{"compound": "amorphous indium gallium zinc oxide with an atomic ratio of In:Ga:Zn = 2:1:2", "system": "In atom (with a share of the trapped electrons; neighbours O at 2.10, 2.24, 2.28 and 2.46 Å; nearest metal Ga at 2.62 Å; 2.2 Å from the defect) at an O vacancy holding one H (charge -1; as H on metal; the missing O was bonded to 3 In and 1 Ga; nearest metals Ga at 1.8 Å, In at 2.2 Å, In at 2.4 Å, In at 2.5 Å and Ga at 3.4 Å)", "method": "LAK ΔSCF on r2SCAN geometries", "remark": "not checked against measurements; a learned potential made the glass; it may ionize in a larger cell; metals trap two of the electrons, and in HSE06 such forms are almost never as stable as charge +1; without the cell's charged background, about 0.2 eV higher per unit of positive charge", "core-electron binding energy shift ΔCEBE of In 3d from the In mean in the defect-free film [eV]": -0.42}